DFT results

formula; space group; system; theory; volume per atom [A^3/atom]
Cd4TiCaSb4; P2/m; -1.2% axial strain in the [010] direction; PET-OMat-S (machine-learned potential); 27.5